Calculated properties

HfSnS3Se (P-1, No. 2), Cl-for-S substitution (site 1 of 3), 1 in 12 by r2SCAN+rVV10 -> substitutional energy -0.11 eV
V2CS (R-3m), I substituting for S, 1 in 7 by LDA (remark: doubtful: it includes the strain energy of another functional's geometry) -> substitutional energy 3.35 eV
Ag3TiF7 (R3m, No. 160), vanadium-for-Ti substitution, 1 in 4 by HSE06 (remark: doubtful: it includes the strain energy of another functional's geometry) -> substitutional energy 2.87 eV
Sb10Se3 (R-3m), S substituting for Se (6-fold site), 1 in 12 by HSE06+D3(BJ) (remark: doubtful: it includes the strain energy of another functional's geometry) -> substitutional energy -0.01 eV
RhSn2 (I4/mcm, No. 140), Ag-for-Rh substitution, 1 in 8 by rev-vdW-DF2 (remark: doubtful: it includes the strain energy of another functional's geometry) -> substitutional energy 1.39 eV
NiAs-type TiSe, Bi-for-Ti substitution, 1 in 18 by PBEsol -> substitutional energy 4.80 eV
HfPtSi (Pnma, No. 62), Sn-for-Si substitution, 1 in 8 by HSE06 (remark: doubtful: it includes the strain energy of another functional's geometry) -> substitutional energy 1.77 eV
Pb4SeTe3 (P-1, No. 2), Al-for-Pb substitution (next to 1 Se and 5 Te), 1 in 16 by PBEsol -> substitutional energy 0.66 eV
Sr2Hf3S8 (C2/m, No. 12), Br-for-S substitution (site 1 of 3), 1 in 16 by PET-MAD-S 1.6 (machine-learned potential) -> substitutional energy 0.40 eV
Zr2Sn2S5Se3 (P3m1, No. 156), P-for-S substitution (site 4 of 5), 1 in 20 by MACE-MPA-0+D3(BJ) (machine-learned potential) -> substitutional energy 2.32 eV
CaMgY2 (P4mm, No. 99), W-for-Ca substitution, 1 in 8 by r2SCAN -> substitutional energy 2.96 eV
Y2GaTe (C2/c, No. 15), Si-for-Ga substitution, 1 in 10 by r2SCAN -> substitutional energy -0.29 eV
Ga2Se2Te (I41md), Sb substituting for Te, 1 in 6 by PBEsol -> substitutional energy 1.24 eV
Al2SiO5 (Pnnm, No. 58), In-for-Al substitution (6-fold site), 1 in 8 by TPSS (remark: doubtful: it includes the strain energy of another functional's geometry) -> substitutional energy 4.56 eV
Sr2MnGe2O7 (P-421m), N substituting for O (site 2 of 3), 1 in 28 by r2SCAN -> substitutional energy 4.67 eV
hP12-WB2, Bi-for-W substitution, 1 in 16 by HSE06 -> substitutional energy 7.87 eV